GeO8Si2Sn [P1] by PBEsol => volume per atom 15.4 Å³/atom
BiAs3Se2Te4 [Imm2] by PBEsol => volume per atom 26.0 Å³/atom
CGe4Pb2Si3 [R3m] by PET-MAD-S 1.6 (machine-learned potential) => volume per atom 22.8 Å³/atom
Ag2AlAsCo2 [P3m1], uniaxial strain ∥ [0001]: +1.5% by PBE => volume per atom 15.5 Å³/atom
Ag3AsLi3P [P3m1], at p = 5 GPa by MACE-MPA-0 (machine-learned potential) => volume per atom 15.9 Å³/atom
Al2In [I4/mmm] by PBE => volume per atom 20.2 Å³/atom
NbP [I41md] by PBE => volume per atom 16.0 Å³/atom
CoPd [C2/m] by EAM (force field) => volume per atom 13.2 Å³/atom
Ag2CuPd3Sn2 [Pmm2] by r²SCAN => volume per atom 16.5 Å³/atom
AlBP2 [P3m1] by r²SCAN => volume per atom 15.9 Å³/atom
C4Ta3W [P-1], C2/m configuration, 42% heteroatomic pairs by LDA => volume per atom 10.5 Å³/atom
Ge4PbS5 [I4/mmm] by r²SCAN => volume per atom 22.1 Å³/atom